Computed values

When the elementary step RuF5* → RuF4* + F* on RuSi(110) (CsCl structure, Ru/Si termination) precovered with 10.3 F nm⁻² (0.97 nm² cell) is calculated with harmonic transition-state theory on rev-vdW-DF2 (remark: this method missed its lab check on clean surfaces' barriers; the layer has a lower arrangement that the search missed; the surface itself rearranges; counts from the reactant's rearranged layer; the top may be too high, as its layer is in a higher form than the reactant's; the search may have missed a lower arrangement of the layer; may include a further rebuilding of the surface; the layer is metastable; any barrier to entering the layer is left out; no saddle was found on the path; may be too fast, as any rise to the separated fragments isn't counted), the base-10 logarithm of the reaction probability per incident gas molecule at 300 °C, if not blocked by the layer is 0.0.

We ran r2SCAN-D4//ωB97X-D3(BJ) on the reactant complex of the gas-phase abstraction Ga(C2H5)3 + CH3 → Ga(C2H4)(C2H5)2 + CH4 (doublet) (remark: not checked against measurements) and found that its enthalpy relative to the separated reactants at 298 K is -24.8 kJ mol⁻¹.